DFT results

## Ni$_{3}$GeSi$_{5}$ (space group P4/nmm), single phosphorus impurity atom
r2SCAN results
P solution enthalpy: 0.17 eV
P solution enthalpy at saturation: 0.47 eV
V(cell with one P solute) − V(pristine cell): -1.5 Å^3
enthalpy of solution at saturation relative to that from the pure element: 0.31 eV

## nickel gallium germanide (Ni$_{2}$GaGe$_{3}$) (space group Pn$\bar{3}$m), single phosphorus impurity atom
r2SCAN results
P solution enthalpy: -0.05 eV
P solution enthalpy at saturation: 0.64 eV
V(cell with one P solute) − V(pristine cell): -2.5 Å^3
enthalpy of solution at saturation relative to that from the pure element: 0.69 eV